According to PBEsol+D3, tetragonal gamma-LiAlO$_{2}$(001) surface (film thickness 4.7 Å) has an ionization energy of 6.09 eV.
According to DFT-LDA, substitutional nitrogen on the boron site in Ti$_{3}$B$_{2}$Si (P6$_{3}$/mmc) (25% N-doped) has a density of states within about 0.4 eV of the Fermi level of 0.484 states/eV per atom.
According to DFT (PBE), Ca$_{3}$Cu$_{2}$O$_{4}$Cl$_{2}$(101) surface (I4/mmm) (film thickness 3.8 Å) has a density of states within about 0.2 eV of the Fermi level of 0.321 states/eV per atom.
According to DFT (PBE), the (11-20) surface of CdZnS2 (R3m) (8.0 Å film) has a mean distance to the nearest neighbour of 2.359 Å, a distance between the film's outermost nuclei of 6.642 Å and a shortest distance between two atoms of 2.283 Å.